Simulation summary

We ran DFT-r2SCAN on monoclinic HgCu₄P₂ [C2/m, No. 12] (remark: doubtful: the cells may differ in a second way, such as a distortion that only some of them made, so their differences needn't come from the stated change) and found that its D(E) averaged from about 0.4 eV below to about 0.4 eV above E_F is 0.407 states/eV per atom.
When YRu2Zn2C [P4/mmm] is calculated with AM05, the D(E) averaged from about 0.4 eV below to about 0.4 eV above E_F is 0.470 states/eV per atom.
We ran DFT-HSE06 on CSi3 [Cmme] and found that its D(E) averaged from about 0.4 eV below to about 0.4 eV above E_F is 0.071 states/eV per atom.
We ran DFT-PBEsol on P on the C site in orthorhombic ScB₂C [Pmma, No. 51] (1 out of 8) and found that its D(E) averaged from about 0.4 eV below to about 0.4 eV above E_F is 0.238 states/eV per atom.
When TiCu8 [I4/mmm] is calculated with DFT-PBEsol, the D(E) averaged from about 0.4 eV below to about 0.4 eV above E_F is 0.648 states/eV per atom.
We ran OFR2 on Cu on the Fe site in tetragonal iron disilicide (1 out of 8) and found that its D(E) averaged from about 0.4 eV below to about 0.4 eV above E_F is 0.330 states/eV per atom, its spin polarization P close to the Fermi level is 38.75 %, its total spin magnetic moment of the cell is 2.28 μB and its maximum spin magnetic moment on a single atom is 0.489 μB.
When neutral Co on the Fe site (next to 8 Co) in monoclinic Fe₅Co₇Pt₂ [C2/m, No. 12] (28-atom supercell) is calculated with MS1, the D(E) averaged from about 0.4 eV below to about 0.4 eV above E_F is 0.606 states/eV per atom, the spin polarization P close to the Fermi level is -51.81 %, the total spin magnetic moment of the cell is 55.82 μB and the maximum spin magnetic moment on a single atom is 2.969 μB.
When hexagonal TaMnB₄ [P6/mmm, No. 191] is calculated with DFT-HSE06, the D(E) averaged from about 0.4 eV below to about 0.4 eV above E_F is 0.216 states/eV per atom and the maximum spin magnetic moment on a single atom is 3.510 μB.
When Ge on the Al site (next to 6 Al and 6 Ti) in r-TiAl₂ (1 out of 16) is calculated with mBEEF, the D(E) averaged from about 0.4 eV below to about 0.4 eV above E_F is 0.445 states/eV per atom.
We ran LDA (VWN) on Nb8Al [Fmmm] and found that its D(E) averaged from about 0.4 eV below to about 0.4 eV above E_F is 1.072 states/eV per atom.
When Mg2BeRh5B2 [P4/mbm] is calculated with DFT-PBEsol, the D(E) averaged from about 0.4 eV below to about 0.4 eV above E_F is 0.354 states/eV per atom.
When a neutral W-on-Nb antisite in TaNbW2C3 [R3m] (28-atom cell) is calculated with BEEF-vdW, the D(E) averaged from about 0.4 eV below to about 0.4 eV above E_F is 0.464 states/eV per atom.